First-principles data

We ran rev-vdW-DF2 on r2SCAN+rVV10 geometries on the reaction Al-O + NH3 → Al-NH2 + H-O of one molecule with one Al-O bond in amorphous Al3O3N (at the bond with the lowest transition state found) (remark: barely checked against measurements; a learned potential made the glass; probably about 0.2 eV too low, to judge by coupled cluster on molecules; the search is unsure in glasses with a metal; the attacked bond doesn't fully break; a higher saddle may lie on the way; includes the molecule's move from another atom, where it may react more easily) and found that its activation energy Ea from the lowest-energy pre-reaction state at the bond is 0.63 eV.
We ran rev-vdW-DF2//r2SCAN+rVV10 on the etch step (*Ge)2(*GeF)GeF + Br2(g) → (*Ge)2GeBrF + *GeBrF (Br2 breaking the Ge-Ge dimer bond) on fluorine-passivated Ge(100)-2×1 surface with one fluorine atom on each dimer atom (A_cell = 1.28 nm²) (remark: r2SCAN+rVV10 missed its lab check on barriers; a lower path may exist; a state is metallic, and so sensitive to the k-mesh; its electronic state is in doubt) and found that its energy barrier from the adsorbed reactants to the transition state is 0.39 eV, its transition-state energy relative to the separated reactants is 0.10 eV, its energy barrier for the reverse reaction is 2.74 eV and its overall energy barrier (largest rise from any state to a later one) is 0.39 eV.
When the reaction O-H* + AlEt3 → O-AlEt2* + C2H6 (first ligand exchange) on InGaZnO4 (amorphous, OH coverage 6.9 nm⁻²) (A_cell = 1.16 nm²) is calculated with HSE06-D3(BJ)//r2SCAN+rVV10 (remark: r2SCAN+rVV10 missed its lab check on barriers; one patch of a glass that a learned potential made), the Ea (from the adsorbed state) is 0.48 eV, the transition-state energy relative to the separated reactants is -1.60 eV and the Ea,rev (from adsorbed products) is 2.05 eV.
We ran r2SCAN+rVV10 on the etch step (*Br)(*O)(*OH)2AlBr2 → the surface without it + AlBr3(g) (AlBr3 leaving; once the site has reacted with 3 HBr) on unterminated a-Al2O3 slab (at the Al that starts bonded to O at 1.86, O at 1.92, O at 1.96, Br at 2.42, Br at 2.60 and Br at 2.65 Å, whose 1.92 Å bond breaks, whose 1.86 Å bond breaks, whose 1.96 Å bond breaks, 1.11 nm² cell) (remark: not checked against measurements; one patch of a glass that a learned potential made; the products lie above the transition state; the saddle covers only part of the step; the saddle may be that of another motion) and found that its activation energy Ea is 1.06 eV and its ΔE_overall (maximum of later-state minus earlier-state energy, incl. desorption) is 2.74 eV.
When the reaction O-AlMeCl* + H2O → O-AlCl(OH)* + CH4 (co-reactant's ligand exchange; following O-H* + AlMe2Cl → O-AlMeCl* + CH4; the grafted Al is bonded to two O and one OH of the surface) on hydroxylated m-HfO2(001) slab carrying 7.6 bridging OH groups per square nanometre (A_cell = 1.06 nm²) is calculated with r2SCAN+rVV10 (remark: this method missed its lab check on barriers; the barrier may be largely the molecule's release from another site), the Ea (from the adsorbed state) is 1.06 eV, the transition-state energy relative to the separated reactants is -0.10 eV and the Ea,rev (from adsorbed products) is 1.79 eV.
When the etch step (*N)2(*NH)SiCl + HCl(g) → (*N)(*NH)SiCl2 + *NH (HCl breaking the Si-N back bond (to *N)) on β-Si3N4(0001) slab capped with 6.0 NH2/nm² and 6.0 NH/nm² (A_cell = 1.50 nm²) is calculated with RPBE//r2SCAN+rVV10 (remark: r2SCAN+rVV10 missed its lab check on barriers; a higher saddle may lie on the way; a proton is already shared or passed in the adsorbed state; the saddle covers only part of the step), the energy barrier from the adsorbed reactants to the transition state is 3.17 eV.
When the etch step (*O)SiCl3 + HCl(g) + H2O(g) → *OH + H2O(g) + SiCl4(g) (HCl breaking the last Si-O back bond, with H2O as the proton's relay; once the site has reacted with 2 HCl) on (101) surface of α-cristobalite SiO2 with a single-silanol density of 4.9 nm⁻² (A_cell = 1.63 nm²) is calculated with r2SCAN+rVV10 (remark: this method missed its lab check on barriers; a higher saddle may lie on the way; a proton is already shared or passed in the adsorbed state; other bonds change too; the saddle covers only a later part of the step; the saddle covers only part of the step), the energy barrier from the adsorbed reactants to the transition state is 2.12 eV and the ΔE_overall (maximum of later-state minus earlier-state energy, incl. desorption) is 2.12 eV.
We ran HSE06-D3(BJ)//r2SCAN+rVV10 on the etch step (*Si)2(*SiCl)CCl + HCl(g) → (*Si)2CHCl + *SiCl2 (HCl breaking the C-Si dimer bond; C in place of the reacting Si atom) on chlorine-passivated Si(100)-2×1 surface with one chlorine atom on each dimer atom (A_cell = 1.18 nm²) (remark: r2SCAN+rVV10 missed its lab check on barriers; a lower path may exist) and found that its energy barrier from the adsorbed reactants to the transition state is 1.87 eV, its transition-state energy relative to the separated reactants is 1.70 eV, its energy barrier for the reverse reaction is 3.14 eV and its overall energy barrier (largest rise from any state to a later one) is 1.87 eV.
We ran HSE06-D3(BJ)//r2SCAN+rVV10 on the reaction O-H* + TiCl4 → O-TiCl3* + HCl (first ligand exchange) on hydroxylated h-La2O3(0001) with 10.0 OH/nm² (in-plane supercell area 1.20 nm²) (remark: r2SCAN+rVV10 missed its lab check on barriers; other bonds change too; the products lie above the transition state; the saddle covers only part of the step) and found that its activation barrier from the adsorbed state is 0.82 eV.
When the reaction I* + H* → HI(g) (recombinative desorption) at two top atoms that face each other across a trough (Ge-I and Ge-H) on H-covered Si(110) surface, apart from the reacting sites (in-plane supercell area 1.25 nm²) is calculated with r2SCAN+rVV10 (remark: this method missed its lab check on barriers; no saddle was found), the energy barrier is 2.66 eV.
When the reaction SH* → S* + H* (decomposition of an adsorbed fragment; the group's H moves to a surface As atom that is bonded to its site) at two bonded surface atoms (Ga-SH and As-H) on otherwise adsorbate-free GaAs(110) surface (in-plane supercell area 1.35 nm²) is calculated with ωB97M-V//r2SCAN+rVV10 (remark: r2SCAN+rVV10 missed its lab check on barriers), the energy barrier is 2.26 eV.
We ran r2SCAN+rVV10 on the reaction Sb(CH3)3(g) → Sb(CH3)2* + CH3* (dissociative adsorption) at two atoms of one trimer (bare As and bare As) on clean InAs(111)B-(2×2) surface (in-plane supercell area 1.92 nm²) (remark: this method missed its lab check on barriers) and found that its activation barrier from the adsorbed state is 2.43 eV, its transition-state energy relative to the separated reactants is 1.85 eV and its overall energy barrier (largest rise from any state to a later one) is 2.43 eV.
We ran r2SCAN+rVV10 on the reaction SiCl2(g) → SiCl2* (addition to dangling bonds; the Si atom bridges the two sites) at the two atoms of one dimer (bare Si and bare Si) on otherwise H-covered 3C-SiC(001)-2×1 (1.52 nm² cell) (remark: this method missed its lab check on barriers; no saddle was found) and found that its E_act, measured from the start of the reaction coordinate is 0.00 eV.
When the etch step CCl4(g) → CCl3 (on 2 Mo) + Cl (on 2 Mo), where the CCl3 is held only through its Cl, with no bond from its C to the surface (CCl4 breaking its C-Cl bond) on bare (001) surface of β-Mo2N (1.44 nm² slab cell) is calculated with r2SCAN+rVV10 (remark: not checked against measurements; no saddle was found; r2SCAN+rVV10's magnetism here may be an artefact; the surface is metastable, as it has a lower form), the transition-state energy relative to the initial state of the path is 0.00 eV.
We ran r2SCAN+rVV10 on the reaction O-H* + O-Ti(OEt)3* → (O)2Ti(OEt)2* + EtOH (later ligand exchange; following O-H* + Ti(OEt)4 → O-Ti(OEt)3* + EtOH; the grafted Ti is bonded to one O and one OH of the surface) on hydroxylated anatase TiO2(001), with 4.7 terminal OH per nm² (1.28 nm² cell) (remark: this method missed its lab check on barriers; a higher saddle may lie on the way; a lower path may exist) and found that its energy barrier is 0.86 eV, its activation energy of the reverse reaction starting from the adsorbed products is 0.44 eV and its ΔE‡_overall, largest rise from any state to a subsequent one, desorption step included is 1.09 eV.
We ran r2SCAN+rVV10 on the etch step PF3(g) → F (on 2 Mg) + PF2 (on 2 Mg and 1 O), with the surface's Mg-O parted (PF3 breaking its P-F bond) on clean MgO(100) (A_cell = 1.41 nm²) (remark: not checked against measurements; the path starts from an adduct; the saddle covers only a later part of the step; the saddle may be that of another motion) and found that its activation energy barrier with the start of the path taken as zero is 1.10 eV and its transition-state energy relative to the separated reactants is -0.31 eV.
When the etch step CF4(g) → CF3 (on 3 Ni) + F (on 2 Ni) (CF4 breaking its C-F bond) on clean Ni(100) (0.96 nm² slab cell) is calculated with r2SCAN+rVV10 (remark: not checked against measurements), the intrinsic activation energy (relative to the adsorbed reactant) is 1.39 eV, the transition-state energy relative to the separated reactants is 1.16 eV, the energy barrier for the back reaction is 2.50 eV and the overall barrier (largest rise from any state to a later one) is 1.39 eV.
When the etch step *GaF + *NH + HF(g) + H2O(g) → *GaF-F + *NH-H + H2O(g) (HF splitting its H-F bond over GaF and NH, with H2O as the proton's relay) on F/H-terminated GaN(10-10) (one F per surface Ga, one H per surface N) (A_cell = 0.99 nm²) is calculated with HSE06-D3(BJ)//r2SCAN+rVV10 (remark: not checked against measurements; a higher saddle may lie on the way; the saddle covers only a later part of the step), the energy barrier from the adsorbed reactants to the transition state is 1.95 eV, the transition-state energy relative to the separated reactants is 0.69 eV and the ΔE_overall (maximum of later-state minus earlier-state energy, incl. desorption) is 2.18 eV.
When the reaction MoF6 → MoF5* + F* (dissociative adsorption) on clean Pt(111) (in-plane supercell area 1.07 nm²) is calculated with rev-vdW-DF2//r2SCAN+rVV10 (remark: r2SCAN+rVV10 missed its lab check on barriers; a structure isn't fully relaxed; its electronic state is in doubt; no saddle was found), the activation barrier from the adsorbed state is 0.99 eV and the overall energy barrier (largest rise from any state to a later one) is 0.99 eV.
We ran RPBE//r2SCAN+rVV10 on the reaction N-AlMe2* + H → N-AlMe(CH2)* + H2 (hydrogen abstraction by a radical; following N-H* + AlMe3 → N-AlMe2* + CH4; the grafted Al is bonded to one N and one NH2 of the surface) on AlN(10-10), with one NH2 on each top Al and one H on each top N (0.93 nm² cell) (remark: not checked against measurements) and found that its Ea (from the adsorbed state) is 0.18 eV.
We ran rev-vdW-DF2//r2SCAN+rVV10 on the reaction H* + H* → H2(g) (recombinative desorption) at two top atoms that face each other across a trough (Ga-H and P-H) on otherwise bare GaP(110) surface (A_cell = 1.25 nm²) (remark: r2SCAN+rVV10 missed its lab check on barriers) and found that its energy barrier is 0.68 eV.
When the reaction In-O + NH3 → In-NH2 + H-O of one molecule with one In-O bond in non-crystalline In2O3 (at the bond with the lowest TS energy found) is calculated with rev-vdW-DF2 on r2SCAN+rVV10 geometries (remark: barely checked against measurements; a learned potential made the glass; probably about 0.2 eV too low, to judge by coupled cluster on molecules; the search is unsure in glasses with a metal), the activation energy Ea from the lowest-energy pre-reaction state at the bond is 0.37 eV.
We ran rev-vdW-DF2 on r2SCAN+rVV10 geometries on the reaction W-O + H2S → W-SH + H-O of one molecule with one W-O bond in non-crystalline WO3 (a single typical 2.02 Å bond between the attacked W (bound to 5 O) and the leaving O (bound to 2 W, bond angle 170°)) (remark: barely checked against measurements; a learned potential made the glass; other bonds change too; its cells are open ones, with large voids; probably about 0.2 eV too low, to judge by coupled cluster on molecules; the search is unsure in glasses with a metal; the attacked bond doesn't fully break) and found that its activation energy Ea from the lowest-energy pre-reaction state at the bond is 1.21 eV.
When the ligand transfer F* + AlCl(CH3)2 → CH3* + AlFCl(CH3), which hands CH3 to the added Zr atom (originally bonded to 6 F) on (100) surface of β-ZrF4 with one ZrF4 unit added (1.54 nm² slab cell) is calculated with ωB97M-V//r2SCAN+rVV10 (remark: r2SCAN+rVV10 missed its lab check on barriers; a higher saddle may lie on the way; a lower path may exist; a surface atom is also pulled from its site), the intrinsic activation energy (relative to the adsorbed reactant) is 1.11 eV, the transition-state energy relative to the separated reactants is -0.51 eV and the Ea,rev (from the adsorbed products) is 0.89 eV.
We ran rev-vdW-DF2//r2SCAN+rVV10 on the reaction OMe* → O* + CH3* (ligand's decomposition on a metal; following MeOH → OMe* + H) on clean Co(0001) (in-plane supercell area 0.84 nm²) (remark: not checked against measurements) and found that its energy barrier is 1.37 eV and its activation energy for the back reaction is 1.68 eV.
When the reaction NH3 → NH2* + H* (dissociative adsorption) on bare Nb(110) (1.23 nm² cell) is calculated with rev-vdW-DF2//r2SCAN+rVV10 (remark: r2SCAN+rVV10 missed its lab check on barriers), the activation barrier from the adsorbed state is 0.63 eV, the transition-state energy relative to the separated reactants is -0.35 eV and the activation energy for the back reaction is 1.88 eV.